DFT results

formula	space group	functional	result	lab value
RhBa$_2$SbO$_6$	Fm$\bar{3}$m	DFT (r2SCAN)	calculated band gap E$_g$ 0.00 eV	-
BaCo2Si2O7	C2/c	r²SCAN+U	effective electron mass at 5° to the [10$\bar{1}$] direction 28 m0	-
Ga$_2$Pd$_3$Ca	P6/mmm	DFT (r2SCAN)	volume-normalized absorption cross section of a small nanosphere in water (400–700 nm) 25 μm²/μm³; volume-normalized absorption cross section of a small nanosphere in water (700–1350 nm) 4.3 μm²/μm³	-
TiZr$_3$Sb$_2$P$_2$	P3m1	DFT (r2SCAN)	atomic volume 20.5 Å³ per atom	-
Nb$_4$BiSe$_8$	Imm2	DFT (r2SCAN)	magnetization M 0.04 μ_B/atom	-
cubic Laves phase Rh$_2$Ho	-	DFT (r2SCAN)	average volume of holmium atoms by Bader partitioning 15.2 Å³; average volume of rhodium atoms by Bader partitioning 18.3 Å³	-
ZnIr$_2$Sc$_3$	P4/mmm	DFT (r2SCAN)	Sc 3d PDOS per atom integrated over occupied states 2.0; E$_F$-referenced center of mass of the occupied Sc 3d partial DOS -2.57 eV; Ir 5d PDOS per atom integrated over occupied states 8.1; E$_F$-referenced center of mass of the occupied Ir 5d partial DOS -3.11 eV; Zn 3d PDOS per atom integrated over occupied states 9.9; E$_F$-referenced center of mass of the occupied Zn 3d partial DOS -7.35 eV	-
Ba$_7$Sb$_4$O	C2/m	r²SCAN+rVV10	conduction-band effective mass 1.10 m0	-
GaZn$_5$Hf$_6$	Immm	DFT (r2SCAN)	maximum ρλ over the transport axes 22.1 ×10⁻¹⁶ Ω m²	-
Ca2Rh5AlP2	P4/mbm	DFT (r2SCAN)	N(E$_F$) 0.25 per eV per atom	-
RbC2N7O6	P-1	r²SCAN shifted to the HSE06 gap	static index of refraction (electronic only) 1.69; high-frequency dielectric constant ε$_∞$ 2.87; 589 nm refractive index 1.73; long-wavelength birefringence 0.135; Δn(589 nm) 0.149; Abbe number V$_d$ 27	-
Ir$_2$W$_3$N	P4$_1$32	DFT (r2SCAN)	shortest W–N bond length 2.15 angstrom; nearest-neighbour Ir–Ir distance 2.59 angstrom	-
CeNaBrCl$_4$	C2/m	r²SCAN+rVV10	electron density-of-states effective mass 41 m0; conduction-band effective DOS at 300 K 6.6e+21 cm^-3; energy separation between the two lowest conduction bands 0.01 eV; hole eff. mass 3.3 m0; m*$_{DOS}$,h 3.7 m0; 300 K effective density of valence-band states N$_V$ 1.8e+20 cm^-3	-
BiGdF$_6$	Amm2	r²SCAN + spin-orbit coupling	net spin magnetization 0.78 T	-
Co$_2$Tl$_3$KCl$_8$	P$\bar{3}$m1	r²SCAN+U+rVV10	K-site V$_{zz}$ -2.04 ×10²¹ V/m²; K-site field-gradient asymmetry parameter 0.00; K quadrupolar coupling magnitude 2.98 MHz; highest zero-field quadrupole resonance frequency of the K nuclei 1.49 MHz; Co-site V$_{zz}$ 1.37 ×10²¹ V/m²; Co-site field-gradient asymmetry parameter 0.00	-
SrIn2SnCl6	R3	hybrid DFT (HSE06)	calculated band gap E$_g$ 3.45 eV	-
alpha-PbO2-type GeO2	Pbcn	GW (G₀W₀@r²SCAN)	calculated E$_g$ (direct) 4.61 eV; quasi-particle pole strength at the valence band top 0.79; Z factor at the conduction band edge 0.84; calculated band gap with SOC 4.61 eV; calculated smallest direct gap including spin–orbit coupling (SOC) 4.61 eV	GeO2 (rutile, P42/mnm): band gap = 4.68 eV
C$_9$H$_6$FNO$_3$S	P$\bar{1}$	r²SCAN+rVV10	conduction-band effective mass 5.10 m0	-
InFeRbF$_6$	C2	hybrid DFT (HSE06)	calculated band gap E$_g$ 2.78 eV	-
AgPd$_5$Mn$_4$	Pmmm	DFT (r2SCAN)	elastic stiffness C11 219 GPa; elastic stiffness C12 124 GPa; elastic stiffness C13 73.8 GPa; elastic stiffness C22 194 GPa; elastic stiffness C23 127 GPa; elastic stiffness C33 207 GPa	-
RuCs$_2$O$_2$F$_4$	C2/m	DFT (r2SCAN)	energy above the convex hull 0.0 meV atom⁻¹; cohesive energy (E$_{coh}$) 4.04 eV/atom; density ρ 4.70 g cm⁻³	-
MgFe3B4	Cmcm	DFT (r2SCAN)	average volume of magnesium atoms by Bader partitioning 4.9 Å³; average volume of iron atoms by Bader partitioning 10.5 Å³; average volume of boron atoms by Bader partitioning 8.4 Å³	-
SnV2O6	C2/m	DFT (r2SCAN)	5s-projected local density of states at the Fermi level per eV per tin atom 0.035; 5p-projected local density of states at the Fermi level per eV per tin atom 0.018; 3d-projected local density of states at the Fermi level per eV per vanadium atom 0.61; 2p-projected local density of states at the Fermi level per eV per oxygen atom 0.058	-
WOCl4	I4	r²SCAN+rVV10 shifted to the HSE06 gap	n(E ⊥ c) at 589 nm 2.56; refractive index for 589 nm light polarised parallel to the c-axis 2.12	-